DFT results

Dy(OH)2Cl [P21/m]
functional: r2SCAN, with a whole hole
cross-section σ at the first oxygen K-edge NEXAFS peak with a full 1s hole: 1.273 Mb
O K-edge first-peak energy with a full core hole: 534.4 eV
first-inflection energy of the oxygen K absorption edge with a full 1s core hole: 533.9 eV
photon energy of the most intense O 1s NEXAFS resonance with a full core hole: 537.1 eV